Computed values

a-GeS2, one triplet O2 molecule, at the bottleneck of one simulation cell, centered 2.51 Å from the nearest atom of the unperturbed glass, shortest guest–host contact O···S 3.06 Å | PBE0-D3(BJ) on r²SCAN+rVV10 geometries (remark: not checked against measurements; a learned potential made the glass; the search can miss sites where the gas takes an electron or reacts) | ETS − E_gas for permeation (TS: highest point of the easiest path through the glass, gas: free-gas reference state): 0.29 eV | overall diffusion barrier along the optimal minimum-energy path (MEP) through the glass, referenced to the lowest-energy site: 0.38 eV
free-standing (101) slab of polar orthorhombic (Pca21) Hf0.5Zr0.5O2 with 8 cation layers, spontaneous polarization along c, Hf and Zr on alternating atomic planes, 2:1 F-for-O exchange, 3 O replaced per 37 Å² of each surface | PBEsol on r²SCAN+rVV10 geometries (remark: not checked against measurements; includes the effect of the field from its faces' net charge; the bare film is only metastable; it may have no barrier to the lower form; only metastable) | energy of the exchange reaction between the bare film and HF, evolving H2O, per O replaced by 2 F (negative if exothermic): -2.002 eV
near-interfacial V_O defect with one N atom added, a-HfO2 on a-SiO2, distance from interface 1 into the amorphous HfO2: 1.2 Å | DFT (r2SCAN) (remark: one site in one model; a metastable level in HSE06; the passivant doesn't stay bonded at the defect; a nearby site is lower; a lower state of another sort isn't counted; includes a wider rearrangement of the stack; an unsure charge correction; the same calculation in HSE06 missed its lab check) | Et − Ev (+5/+4), a-HfO2: 1.24 eV
amorphous ZrB2 with one Zr atom replaced by Ga, average over sites | DFT (r2SCAN) (remark: not checked against measurements; a learned potential made the glass; some hops differ from the host atom's; sites were chosen for an easy hop of the host's atom) | binding energy to a neighboring Zr vacancy (positive = attractive): 0.20 eV
non-crystalline In-Ga oxide of metal composition In:Ga = 2:1, O atom (bonded to 4 In; 3.75 Å from the defect) at two interstitial H from a split H2 (charge 0; as one H on metal and a hydroxyl; the metals nearest to either H are In at 1.7 Å, Ga at 2.5 Å, In at 2.7 Å, In at 2.8 Å and In at 3.0 Å) | LAK on r²SCAN geometries (remark: such values missed their lab check; a learned potential made the glass) | C_Q(¹⁷O): -2.70 MHz
amorphous Al2O3 surface with 7.2 OH groups per nm², band of the antisymmetric Al-O stretch of O bonded to three Al and Hf (mixed with the motion of the slab's own bonds; one mode per cell) at the reacting site after the step O-H* + HfCl4 → O-HfCl3* + HCl, A_cell = 1.1 nm² | r²SCAN+rVV10 (remark: one small patch, and a learned potential made the glass; other bonds also changed, which the equation doesn't show; the product may have lower forms) | mean internuclear distance r of the bonds taking part in the stretch: 1.855 Å | bond-projected interatomic force constant in Cartesian coordinates: 6.8 eV/Å² | proportion of the band due to the named motion: 65 %
amorphous 2:1:3 indium-gallium-zinc oxide, O atom (bonded to 2 In, 1 Ga and 1 Zn; 3.66 Å from the defect) at interstitial H (charge -1; as H on metal; nearest metals Zn at 1.7 Å, Zn at 1.9 Å, Zn at 2.5 Å, Zn at 2.8 Å and Zn at 3.1 Å) | LAK on r²SCAN geometries (remark: such values missed their lab check; a learned potential made the glass; usually not the lowest form at this charge; includes a lasting rearrangement of the glass) | C_Q(¹⁷O): -1.44 MHz
a-Si4O5N2, reaction Si-N + HCl → Si-Cl + H-N of one molecule with one Si-N bond, one representative 1.73 Å bond, attacked Si coordinated by 2 O and 2 N, leaving N by 3 Si at 123° and 125° to that bond | transition-state theory on r²SCAN+rVV10 (remark: not checked against measurements; a learned potential made the glass; rough, as the saddle's unstable mode wasn't resolved; the attacked bond doesn't fully break; a higher saddle may lie on the way; no tunnelling or back reaction) | decadic logarithm of the kinetic prefactor in s⁻¹ with the zero-point vibrational term at 25 °C: 13.0 | log₁₀ k (k in s⁻¹, from the reactant complex, 400 °C): 7.3 | log₁₀ k_eff (effective rate per bond in s⁻¹, equilibrium with 1 bar gas, 400 °C): -3.7 | decadic logarithm of the kinetic prefactor in s⁻¹ with the zero-point vibrational term at 400 °C: 12.6 | log₁₀ k (k in s⁻¹, from the reactant complex, 900 °C): 9.5 | log₁₀ k_eff (effective rate per bond in s⁻¹, equilibrium with 1 bar gas, 900 °C): 0.0
rhombohedral perovskite lanthanum aluminum oxide, Sr_La–H_i complex, q = 0 | DFT (r2SCAN) (remark: such values missed their lab check) | initial-state ΔBE(O 1s) vs. defect-free crystal (single atom at r = 3.2 Å from defect center): -0.16 eV | initial-state ΔBE(O 1s) vs. defect-free crystal (single atom at r = 3.3 Å from defect center): -0.05 eV | initial-state ΔBE(O 1s) vs. defect-free crystal (single atom at r = 3.5 Å from defect center): -0.03 eV | initial-state ΔEB(O 1s), defective minus perfect crystal, for a single atom 3.7 Å from the defect centre (lower signed value of 2 site types there): -0.06 eV | O 1s BE(defective) − BE(pristine), initial state only, single atom, higher-valued of 2 kinds of site at 3.7 Å from the defect centre: 0.01 eV | initial-state ΔBE(O 1s) vs. defect-free crystal (single atom at r = 4.1 Å from defect center): 0.15 eV
the reaction CoCp2* → Co(cyclo[CCHCHCHCH])(Cp)* + H* on Co/Si-terminated CoSi(100) precovered with 1.9 (Cp) per nm², 1.56 nm² cell | harmonic transition-state theory on RPBE//rev-vdW-DF2 (remark: any barrier to entering the layer is left out; may be too fast, as any rise to the separated fragments isn't counted) | log10 γ (reaction probability per gas-phase collision with the surface, no blocking by the layer, 300 °C): -10.1
the aqueous cleavage of the Si-Si bond of SiH2(SiH3)-SiH3 (a cluster model of silicon) by OH⁻, no further explicit waters, etchant at 1 mol/L, associative path | LC-ωPBE-D3(BJ)/SMD//B3LYP-D4 (remark: this method missed its lab check; with so few waters the barrier may be far off) | Gibbs energy of activation at 25 °C taken as the largest increase from the reactants or any preceding minimum: 33.7 kJ/mol | log10(k_Eyring/s⁻¹) per bond at 25 °C with 1 mol/L etchant: 6.9
amorphous 3:2:1 indium-gallium-zinc oxide, O atom (bonded to 2 In, 1 Ga and 1 Zn; 2.52 Å from the defect) at an O vacancy (charge 0; the missing O was bonded to 1 In, 2 Ga and 1 Zn; nearest metals Ga at 1.8 Å, In at 1.8 Å, Zn at 2.5 Å, Ga at 2.5 Å and Ga at 3.5 Å) | DFT (r2SCAN) (remark: such values missed their lab check; a learned potential made the glass) | C_Q(¹⁷O): 1.88 MHz | quadrupole asymmetry parameter η: 0.18
Re(0001) bearing 3.8 terrace Br per nm², etch step *ReBr3 + *Br → ReBr4(g) (the Re is an adatom, and takes Br from the terrace), A = 1.05 nm² per surface cell | r²SCAN+rVV10 (remark: not checked against measurements; other bonds change too; the open-shell product is less sure) | net reaction energy after product desorption: 6.06 eV | E_des of the gaseous product: 5.96 eV
H/AlN(0001), with the reaction site excluded from the H coverage, reaction OH* + H* → O* + H2(g) (elimination from an adsorbed fragment; the group's H leaves with the other site's H, and its O atom bonds to that site) at two neighbouring top atoms (Al-OH and Al-H), H adatoms at 0.75 per surface atom, 1.00 nm² cell | RPBE//r²SCAN+rVV10 (remark: not checked against measurements; the initial surface has a lower form; the surface rearranged as it relaxed) | energy of reaction to the separated products: -0.06 eV | ΔE(ads. products), pre-desorption reaction energy: 0.02 eV
initially bare Ir(100), after adsorbing 6.8 F per nm², reaction HF(g) → F(surface) + 1/2 H2(g), 1.18 nm² cell | RPBE//r²SCAN+rVV10 (remark: r2SCAN+rVV10 missed its lab check) | average ΔE of reaction over the coverage range from zero to the present coverage: 0.39 eV
non-crystalline Ga-Zn oxide of metal composition Ga:Zn = 1:2, Zn atom (with a share of the trapped electrons; neighbours O at 1.97, 2.06 and 2.23 Å; nearest metal Ga at 2.57 Å; 3.48 Å from the defect) at an O vacancy holding one H (charge -1; as H on metal; the missing O was bonded to 1 Ga and 3 Zn; nearest metals Zn at 1.8 Å, Zn at 1.9 Å, Ga at 2.3 Å, Zn at 2.4 Å and Zn at 3.3 Å) | HSE06 on r²SCAN geometries (remark: such values missed their lab check; a learned potential made the glass; metals trap two of the electrons, and in HSE06 such forms are almost never as stable as charge +1; includes a lasting rearrangement of the glass; the sign means little, as η is near 1) | zinc-67 quadrupolar coupling C_Q: 21.8 MHz | quadrupole asymmetry parameter η: 0.98